{"formula": "2H-SiC", "sg": "P63mc", "case": "started as wurtzite", "xc": "GFN1-xTB (tight binding)", "energy relative to the Cm structure [meV/atom]": -134.5}